| compound | case | theory | remark | result |
|---|---|---|---|---|
| an isolated pair of neutral Mg and Al atoms | lowest electronic state found, spin-unrestricted | scalar-relativistic ωB97M-V | unlike r2SCAN's | net number of unpaired electrons at 0.7 Å 1; net number of unpaired electrons at 2 Å 1 |
| gas-phase dissociation Ru(OMe)2 → Ru(OMe) + OCH3 | - | ωB97M-V//ωB97X-D3(BJ) | not checked against measurements | energy required to break the bond at T = 0 K 3.30 eV |
| amorphous SiO2 with 4.1 OH per nm² | C atom (in a molecule with no bond to the surface; bonded to H and 2 C) of intact adsorbed hexafluoroacetylacetone (enol), coverage 0.69 per nm² | r2SCAN on r2SCAN+rVV10 geometries | one small patch, and a learned potential made the glass; the surface is metastable, as it has a lower form | ground-state q_Bader(C) 0.12 e; Bader charge on C in the core-hole state, including the charge of the hole -1.24 e; increase in the adsorbate's Bader electron population with the core hole (an overestimate of the charge transfer) 0.05 |
| sandwich of non-crystalline HfO2 between TaN(001) slabs (oxygen content raised by 4.8 atoms per nm²) | Hf atom (bonded to 5 O at 2.01 to 2.15 Å; 3.6 Å into the amorphous HfO2 from the electrode's outer plane) in a stack | r2SCAN meta-GGA | one small model of the interface; the stack has a lower, rebuilt form | q_Bader(Hf) in the ground state 2.68 e |